Computed values

[DSH] K2CdP2O7 [C2/c, no. 15], S_O (site 3 of 4), 1 in every 14 substituted: calculated widest band gap in the vicinity of the Fermi level = 6.281 eV, calculated energy separation between the highest filled and lowest empty states = 6.281 eV